Computed values

r2SCAN with HSE06 band edges gives nitrogen replacing oxygen in lakargiite (calcium zirconate) (8d site (0.2, 0.56, 0.7)) a transition level above valence band (+3/+2) of 1.56 eV, a transition level below conduction band (+3/+2) of 4.08 eV, a transition level above valence band (0/-1) of 2.20 eV and a transition level below conduction band (0/-1) of 3.44 eV.
HSE06 predicts that Au on Ba's site in BaSr4Au2O8 (I4/mmm) has a transition level above valence band (+1/0) of 1.32 eV, a transition level below conduction band (+1/0) of 1.70 eV, a transition level above valence band (0/-1) of 1.43 eV, a transition level below conduction band (0/-1) of 1.59 eV, a transition level above valence band (-1/-2) of 2.95 eV and a transition level below conduction band (-1/-2) of 0.06 eV.
DD-RSH-CAM predicts that a potassium vacancy in monoclinic KZrHP2O8 (P2/c) (Wyckoff 2e, x = 0, y = 0.02, z = 0.25) (remark: further charges may be stable) has a transition level above valence band (0/-1) of 2.90 eV and a transition level below conduction band (0/-1) of 6.20 eV.
r2SCAN with HSE06 band edges predicts that a zinc vacancy in cubic ZnCd3S4 (P-43m) (remark: further charges may be stable) has a transition level above valence band (+4/+2) of 0.08 eV, a transition level below conduction band (+4/+2) of 2.25 eV, a transition level above valence band (-1/-2) of 1.16 eV and a transition level below conduction band (-1/-2) of 1.17 eV.
r2SCAN with HSE06 band edges predicts that a strontium vacancy in monoclinic Sr2P6O17 (P2_1) (crystallographic site 2a located at 0.19, 0, 0.38) has a transition level above valence band (-1/-2) of 2.91 eV and a transition level below conduction band (-1/-2) of 4.57 eV.
HSE06 gives the barium self-interstitial in orthorhombic GaBaF5 (P2_12_12_1) (remark: further charges may be stable) a transition level above valence band (+2/0) of 6.76 eV and a transition level below conduction band (+2/0) of 1.78 eV.
r2SCAN+rVV10 with HSE06 band edges predicts that a palladium vacancy in monoclinic palladium selenite (C2/m) has a transition level above valence band (0/-1) of 0.43 eV, a transition level below conduction band (0/-1) of 1.76 eV, a transition level above valence band (-1/-2) of 0.57 eV and a transition level below conduction band (-1/-2) of 1.62 eV.
DD-RSH-CAM predicts that a selenium vacancy in monoclinic HgCu2SiTe2Se2 (C2) has a transition level above valence band (0/-1) of 0.79 eV, a transition level below conduction band (0/-1) of 0.30 eV, a transition level above valence band (-1/-2) of 1.08 eV and a transition level below conduction band (-1/-2) of 0.01 eV.
HSE06 predicts that a lithium-on-tantalum antisite defect in rhombohedral NbTaLi2O6 (R3) (remark: further charges may be stable) has a transition level above valence band (+3/+1) of 0.81 eV, a transition level below conduction band (+3/+1) of 4.34 eV, a transition level above valence band (+1/0) of 1.73 eV, a transition level below conduction band (+1/0) of 3.42 eV, a transition level above valence band (0/-4) of 2.10 eV and a transition level below conduction band (0/-4) of 3.05 eV.
DD-RSH-CAM gives an interstitial hydrogen atom in kotoite (magnesium orthoborate) a transition level above valence band (+1/-1) of 6.34 eV and a transition level below conduction band (+1/-1) of 3.36 eV.
HSE06 predicts that a tellurium-on-zinc antisite defect in rhombohedral Zn2TeSe (R3m) (crystallographic site 3a located at 0, 0, 0) has a transition level above valence band (+2/+1) of 0.25 eV, a transition level below conduction band (+2/+1) of 1.29 eV, a transition level above valence band (+1/0) of 0.60 eV, a transition level below conduction band (+1/0) of 0.94 eV, a transition level above valence band (0/-1) of 1.16 eV and a transition level below conduction band (0/-1) of 0.39 eV.
DD-RSH-CAM predicts that potassium replacing barium in hexagonal Ba3BO3P (P6_3/mmc) (4f (1/3, 2/3, z) with z = 0.6) (remark: further charges may be stable) has a transition level above valence band (0/-1) of 0.35 eV and a transition level below conduction band (0/-1) of 2.53 eV.
r2SCAN with HSE06 band edges predicts that sodium replacing potassium in tetragonal MgK2H4 (I4/mmm) has a transition level above valence band (+2/0) of 1.08 eV, a transition level below conduction band (+2/0) of 3.43 eV, a transition level above valence band (0/-1) of 4.47 eV and a transition level below conduction band (0/-1) of 0.04 eV.
HSE06 predicts that Si on Mg's site in akimotoite (MgSiO3) (R-3) (remark: further charges may be stable) has a transition level above valence band (+2/0) of 5.46 eV, a transition level below conduction band (+2/0) of 2.68 eV, a transition level above valence band (0/-1) of 7.12 eV, a transition level below conduction band (0/-1) of 1.01 eV, a transition level above valence band (-1/-2) of 7.66 eV and a transition level below conduction band (-1/-2) of 0.48 eV.
HSE06 gives a cadmium vacancy in monoclinic CdCsAsSe3 (P2_1/c) a transition level above valence band (+2/0) of 0.52 eV, a transition level below conduction band (+2/0) of 2.31 eV, a transition level above valence band (0/-2) of 1.51 eV and a transition level below conduction band (0/-2) of 1.32 eV.
r2SCAN with HSE06 band edges gives the oxygen self-interstitial in orthorhombic barium indate (Ima2) (remark: further charges may be stable) a transition level above valence band (-1/-2) of 1.01 eV and a transition level below conduction band (-1/-2) of 1.18 eV.
HSE06 predicts that N on In's site in InN (F-43m) has a transition level above valence band (+2/+1) of 0.45 eV, a transition level below conduction band (+2/+1) of 0.02 eV, a transition level above valence band (+1/0) of 0.47 eV and a transition level below conduction band (+1/0) of 0.00 eV.
PBE0 gives Mg on Zn's site next to N on O's site in wurtzite ZnO (P63mc) a transition level above valence band (0/-1) of 1.94 eV.
r2SCAN with HSE06 band edges predicts that nitrogen replacing sulfur in trigonal Zn2Sr2O2SeS (P3m1) (remark: further charges may be stable) has a transition level above valence band (0/-1) of 1.02 eV and a transition level below conduction band (0/-1) of 2.08 eV.
DD-RSH-CAM gives a sodium vacancy in orthorhombic SnNa2K3P3 (Cmce) (8d site (0.08, 0, 0)) (remark: further charges may be stable) a transition level above valence band (0/-1) of 0.65 eV and a transition level below conduction band (0/-1) of 1.62 eV.
r2SCAN with HSE06 band edges gives a fluorine-on-oxygen antisite defect in tetragonal Al7Sr6O16F (I-42d) (Wyckoff 16e, x = 0.07, y = 0.19, z = 0.31) a transition level above valence band (+1/-1) of 4.89 eV and a transition level below conduction band (+1/-1) of 0.38 eV.
r2SCAN with HSE06 band edges gives an oxygen vacancy in LuAG garnet (remark: further charges may be stable) a transition level above valence band (+2/+1) of 3.43 eV, a transition level below conduction band (+2/+1) of 3.20 eV, a transition level above valence band (+1/0) of 3.93 eV and a transition level below conduction band (+1/0) of 2.71 eV.
r2SCAN with HSE06 band edges predicts that silicon replacing phosphorus in monoclinic cadmium tetraphosphide (P2_1/c) (Wyckoff 4e, x = 0.4, y = 0.6, z = 0.1) has a transition level above valence band (0/-1) of 0.01 eV and a transition level below conduction band (0/-1) of 1.02 eV.
HSE06 predicts that carbon replacing oxygen in thortveitite-type zinc pyrophosphate (2c site (0, 0, 0.5)) has a transition level above valence band (+2/+1) of 1.11 eV, a transition level below conduction band (+2/+1) of 4.83 eV, a transition level above valence band (-1/-2) of 3.25 eV and a transition level below conduction band (-1/-2) of 2.68 eV.